First-principles data

- Mn₂Ni₂BiAs [I4̄2d]: DFT (r2SCAN) magnetic moment 1.4 μB/atom
- ScNbBe₂Si₂ [P6̄m2], spin-unpolarized: DFT (r2SCAN) shear modulus 110 GPa, Young's modulus 260 GPa
- TaRhP [Pnma], compare: mixture: RPBE volume in RPBE 14.51 Å³ per atom, formation energy in RPBE -0.765 eV per atom
- Sr2Zn2Sb3As [I4mm]: r2SCAN+rVV10 formation energy -0.7 eV/atom
- KNi₂F₈ [P1̄]: r2SCAN+rVV10 Debye mean of the sound speeds 2.35 km/s, highest sound speed in any direction 5.78 km/s, lowest sound speed in any direction 1.16 km/s, acoustic impedance of a polycrystal 14.5 MRayl, least lattice thermal conductivity at 300 K by Cahill's model 0.80 W/(m K)
- Se6Br4 [C2/m]: hybrid DFT (HSE06) computed least direct gap 1.99 eV
- NiSeI [P3m1]: r2SCAN+rVV10 density 6.50 g/cm³, energy above competing phases 182 meV/atom, cohesive energy 3.18 eV/atom, states at Fermi level 0.56 per eV per atom
- Na₃Zr₂Sn₂N₅ [P3m1]: hybrid DFT (HSE06) computed least direct gap 1.84 eV
- KFe₃Nb₄O₁₂ [Im3̄]: r2SCAN+U (remark: the magnetic order is undecided) magnetic moment 0.0 μB/atom
- TlCr₃S₅ [C2/m]: DFT (r2SCAN) volume 19 Å³/atom
- Ca₇Mn₃F₂₀ [R3̄m]: r2SCAN+U magnetic moment 0.0 μB/atom
- CsHgAs [Cmcm]: DFT (PBE) formation energy -0.4 eV/atom